Computed values

| compound | symmetry | case | functional | remark | substitution energy E_sub [eV] |
|---|---|---|---|---|---|
| SnNbS2Se2 | P-3m1 | Fe substituting for Sn, 1 in every 4 substituted | optB88-vdW | doubtful: it includes the strain energy of another functional's geometry | 0.03 |
| BiSb2Te3 | P-3m1 | P substituting for Te (next to 3 Sb), 1 in every 18 substituted | HSE06+D3(BJ) | doubtful | 0.79 |
| barium cobalt silicide BaCo2Si2 | I4/mmm | Ga substituting for Si, 1 in every 10 substituted | r²SCAN+rVV10 | - | 0.71 |
| intermetallic Mg5Al9 | R-3m | Pb substituting for Al (site 1 of 3), 1 in every 36 substituted | MACE-MPA-0 (machine-learned potential) | - | 0.75 |
| intermetallic RuPdGaAl | F-43m | Zn substituting for Ga, 1 in every 8 substituted | OFR2 | doubtful: it includes the strain energy of another functional's geometry | -0.04 |
| L12 Ru3Nb | Pm-3m | Sc substituting for Nb, 1 in every 8 substituted | DFT (LDA) | doubtful: it includes the strain energy of another functional's geometry | 0.35 |
| La2OS2 | Ibam | As substituting for O, 1 in every 6 substituted | DFT-PBEsol | - | 6.76 |
| silver lead oxide Ag5Pb2O6 | P-31m | C substituting for O, 1 in every 12 substituted | DFT-PBEsol | - | 4.89 |
| Cd5Zn2Se7 | Cm | S substituting for Se (site 1 of 7), 1 in 21 | DFT-PBEsol | - | -0.18 |
| tantalum niobium phosphide Ta3Nb5P8 | Amm2 | W substituting for Nb (site 3 of 4), 1 in every 10 substituted | vdW-DF | doubtful: it includes the strain energy of another functional's geometry | 1.21 |
| Cd7MgS4Se4 | P1 | Zn substituting for Cd (site 2 of 7), 1 in every 14 substituted | rVV10 | doubtful: it includes the strain energy of another functional's geometry | -0.22 |
| Al3Ga3P4As2 | Cm | Zn substituting for Ga (site 3 of 3), 1 in every 9 substituted | vdW-DF3-opt2 | doubtful: it includes the strain energy of another functional's geometry | 0.80 |
| strontium indium germanide Sr5InGe2 | Fmmm | Pb substituting for In, 1 in every 4 substituted | DFT-r2SCAN | - | -0.93 |
| intermetallic Hf2MoZn2 | Cmmm | W substituting for Mo, 1 in every 7 substituted | DFT-PBEsol | - | 0.32 |
| K5LiSb2 | R-3m | Cd substituting for Li, 1 in 4 | MS-PBEl | doubtful: it includes the strain energy of another functional's geometry | 0.83 |
| intermetallic Ta3Mo2 | I4/mmm | Mn substituting for Mo, 1 in every 10 substituted | DFT (LDA) | doubtful: it includes the strain energy of another functional's geometry | 0.08 |